DFT results

crystal, space group, system, theory, remark, result
Q³ α-cristobalite SiO2(101) surface (4.9 SiOH nm⁻²), -, "band of the bend of OH bonded to Si (mixed with the Si-O stretch of OH bonded to Si; motion of the slab's own bonds; the lower in wavenumber of 2 such; one mode per cell) at the reacting site before the step O-SiMe3* + AlCl3 → O-AlCl2* + SiMe3Cl (earlier: SiMe3(NMe2) binds at O-H and loses NMe2 as HNMe2), slab model with a cell area of 1.6 nm²", PBEsol, such values missed their lab check in r2SCAN+rVV10, ν̃_harm 873 cm⁻¹
TiSi2, "Fddd, No. 70", "isolated 1.24 nm thick (111) slab, a < b < c setting, 20 atomic layers, Si-terminated on both faces with the cut 0.28 Å above the next Si layer, ordered O adlayer of 4.4 atoms/nm² on the top face", r²SCAN, partly reconstructed from the ideal cut, relaxed interlayer distance between layers 1 and 2 from the top 0.108 Å; relaxed interlayer distance between layers 2 and 3 from the top 1.058 Å; relaxed interlayer distance between layers 3 and 4 from the top 0.302 Å
beta-Ga2O3, -, "complex of interstitial oxygen and a hafnium-on-gallium substitution, charge 0, spin 1/2, on the Ga site with 6 O at a mean 2.00 Å, about C1 symmetry, nucleus: Ga with 4 O at 1.83 to 1.89 Å, 2.37 Å from the atom with the most spin", r2SCAN on HSE06 geometries, this charge is never the stable one, CQ(⁶⁹Ga) 26.4 MHz; ∫(ρ↑ − ρ↓) dV over the atom's Voronoi cell -0.005 electrons
SiHCl* dissociation to SiH* and Cl* on NiSi(010) with mixed Ni/Si termination (indexed with b < a < c), -, -, optB88-vdW//rev-vdW-DF2, the same calculation in rev-vdW-DF2 missed its lab check; the saddle is mainly another motion than the bond's breaking, forward activation barrier from the adsorbed reactant 0.40 eV